monoclinic KNaH2SeS [Pm, monoclinic] by r2SCAN (remark: doubtful: the cell and its end members may not have kept one structure) -> energy of mixing from KNaH2S2 and KNaH2Se2 in the Pm structure 3.384 meV/atom
Sn3Ge2Si [P3m1], As substituting for Si, 1 in 4 by LAK -> density of states within about 0.4 eV of the Fermi level 0.156 states/eV per atom